Simulation summary

an extra Al atom in densified amorphous SiO2, charge +1, mean over cells / DD-PBE0 on r2SCAN geometries (remark: not checked against measurements; the glass is a bond-switching model) / overall barrier to travel 10 Å from the most stable position 2.76 eV
a-HfO₂ on monolayer MoS₂, O atom (bonded to 2 Hf at 1.92 to 1.97 Å with an angle of 136°; 6.6 Å into the amorphous HfO2 from the interface) in a stack / r2SCAN ΔSCF on HSE06+D3(BJ) geometries (remark: atoms' shifts narrowly missed their lab check; one small model of the interface) / O 1s core-level shift with respect to the mean binding energy in the a-HfO₂ interior -0.49 eV
gas-phase dissociation Zr(NMe2)2(OH)⁻ → Zr(NMe2)(OH) + NMe2⁻ / ωB97M-V//ωB97X-D3(BJ) (remark: not checked against measurements; a ground state's spin is unsure; spin-contaminated) / D(0 K) 3.59 eV
Ge (germanium), single vacancy next to an oxygen interstitial (Va_{Ge}–Oᵢ), at the measured lattice, charge -1, spin 1/2, about Cs symmetry, nucleus: Ge with 4 Ge at 2.47 to 2.55 Å, 2.55 Å from the atom with the most spin / HSE06 (remark: probably depends on the cell's size; sensitive to the k-mesh; the isotropic part lacks core polarization) / isotropic hyperfine coupling A_iso of the ⁷³Ge nucleus -34.1 MHz / ⁷³Ge anisotropic hf coupling A_aniso (A∥ = A_iso + 2A_aniso) -1.98 MHz